Compound & Symmetry & System & Functional & Result & experiment \\
\hline
SnNbNi2 & Fm-3m, No. 225 & - & r2SCAN+rVV10 & crystal density 9.49 g/cc; energy relative to the most stable decomposition products 70 meV/atom; cohesive energy per atom 5.24 eV per atom; DOS(EF) 0.51 per eV per atom & density = 9.34 g/cm³ (AlCu2Mn type, powder, X-ray density) \\
LiTiPt2 & Fm-3m & - & PBEsol & crystal density 13.14 g/cc; energy relative to the most stable decomposition products 46 meV/atom; DOS(EF) 0.67 per eV per atom & - \\
Pd3Se & Cmcm, No. 63 & - & PBEsol & crystal density 10.41 g/cc; energy relative to the most stable decomposition products 27 meV/atom; DOS(EF) 0.31 per eV per atom & - \\
V3Ca5O13 & P-3, No. 147 & non-spin-polarized & r2SCAN+U & crystal density 3.27 g/cc & - \\